According to r2SCAN, Ti5VRh6 (Immm) has a cell volume per atom of 14.6 Å³ per atom.

According to r2SCAN+U, Fr2Np2O7 (C2/m) has an abs(m_spin) on Np (SOC) of 0.80 μB.

According to r2SCAN, the barium strontium zinc germanide BaSrZnGe (F-43m, #216) has an absorption cross section per unit volume of a small sphere in water from 400 to 700 nm of 20 μm²/μm³ and an absorption cross section per unit volume of a small sphere in water from 700 to 1350 nm of 5.9 μm²/μm³.

According to r2SCAN, ordered Hf0.5Zr0.5NbSn (I4mm, #107) has a ΔHf of -0.41 eV atom⁻¹.